Calculations on Be migration by the vacancy mechanism in RuSi (space group Pm-3m) (on Si's site, paired with a vacancy of Si) with optB86b-vdW on r²SCAN geometries (remark: the same calculation in r2SCAN missed its lab check; may not be converged with the cell's size) yield an E<sub>a</sub> for diffusion at constant c<sub>v</sub> of 2.11 eV. Calculations on Pd diffusion via vacancies in Mo1 P1 (space group #187) (substituting for Mo, as a complex with a vacant Mo site) with DFT (r2SCAN) (remark: this method missed its lab check; a structure wasn't relaxed in its final electronic state; an upper bound) yield an E<sub>a</sub> for diffusion at constant c<sub>v</sub> of 3.65 eV. Calculations on Ge migration by the vacancy mechanism in Ni2Al3 (space group P-3m1) (starting from Ge on Ni's site and a vacancy of Ni, whose lowest pair has Ge moved to Al's site) with RPBE on r²SCAN geometries (remark: the same calculation in r2SCAN missed its lab check; an upper bound) yield an E<sub>a</sub> for diffusion at constant c<sub>v</sub> of 2.29 eV. Calculations on Be migration by the vacancy mechanism in TiSi (space group Pnma) (on Si's site, paired with a vacancy of Si, axes b < c < a) with PBEsol on r²SCAN geometries (remark: the same calculation in r2SCAN missed its lab check) yield an E<sub>a</sub> for diffusion at constant c<sub>v</sub> of 2.79 eV. With DFT (r2SCAN), we obtain for La diffusion via vacancies in Rh1 Si1 (space group #62) (replacing silicon, paired with a silicon vacancy, b the shortest and c the longest axis) (remark: this method missed its lab check; may not be converged with the cell's size) an E<sub>a</sub> for diffusion at constant c<sub>v</sub> of 0.07 eV. With RPBE on r²SCAN geometries, we obtain for Cr diffusion via vacancies in N3 Nb4 (space group #139) (substituting for Nb, as a complex with a vacant Nb site) (remark: the same calculation in r2SCAN missed its lab check) an E<sub>a</sub> for diffusion at constant c<sub>v</sub> of 3.04 eV. Calculations on Ta diffusion via vacancies in Al2 Pt1 (space group #225) (substituting for Al, as a complex with a vacant Al site) with PBEsol on r²SCAN geometries (remark: the same calculation in r2SCAN missed its lab check) yield an E<sub>a</sub> for diffusion at constant c<sub>v</sub> of 1.23 eV. With DFT (r2SCAN), we obtain for Au diffusion via vacancies in C1 Ta2 (space group #164) (substituting for Ta, as a complex with a vacant Ta site) (remark: this method missed its lab check) an E<sub>a</sub> for diffusion at constant c<sub>v</sub> of 2.32 eV. Calculations on Ag diffusion via vacancies in Pd2 Si1 (space group #189) (substituting for Pd, as a complex with a vacant Pd site) with DFT (r2SCAN) (remark: this method missed its lab check) yield an E<sub>a</sub> for diffusion at constant c<sub>v</sub> of 1.20 eV. Calculations on Sb migration by the vacancy mechanism in ScAl (space group Pm-3m) (on Sc's site, paired with a vacancy of Sc) with PBEsol on r²SCAN geometries (remark: the same calculation in r2SCAN missed its lab check; the whole cell distorts, so it may depend on the cell's size; may not be converged with the cell's size; an upper bound) yield an E<sub>a</sub> for diffusion at constant c<sub>v</sub> of 0.64 eV. Calculations on Sb diffusion via vacancies in Al1 Ru1 (space group #221) (begun from Sb on an Ru site and an Ru vacancy, lowest pair configuration with Sb relocated to an Al site) with DFT (r2SCAN) (remark: this method missed its lab check; may not be converged with the cell's size; an upper bound) yield an E<sub>a</sub> for diffusion at constant c<sub>v</sub> of 2.17 eV. Calculations on Mo diffusion via vacancies in Al1 C1 V2 (space group #194) (substituting for Al, as a complex with a vacant Al site) with optB86b-vdW on r²SCAN geometries (remark: the same calculation in r2SCAN missed its lab check) yield an E<sub>a</sub> for diffusion at constant c<sub>v</sub> of 1.21 eV. Calculations on Zn diffusion via vacancies in N2 Ta1 Ti1 (space group #141) (ordered-alloy cell, substitutional defect at N as a complex with a N monovacancy) with PBEsol on r²SCAN geometries (remark: the same calculation in r2SCAN missed its lab check) yield an E<sub>a</sub> for diffusion at constant c<sub>v</sub> of 1.96 eV. Calculations on Y diffusion via vacancies in B2 Ta1 (space group #191) (substituting for Ta, as a complex with a vacant Ta site) with PBEsol on r²SCAN geometries (remark: the same calculation in r2SCAN missed its lab check) yield an E<sub>a</sub> for diffusion at constant c<sub>v</sub> of 6.55 eV. With PBEsol on r²SCAN geometries, we obtain for Sb migration by the vacancy mechanism in WSi2 (space group I4/mmm) (on Si's site, paired with a vacancy of Si) (remark: the same calculation in r2SCAN missed its lab check; may not be converged with the cell's size) an E<sub>a</sub> for diffusion at constant c<sub>v</sub> of 0.04 eV.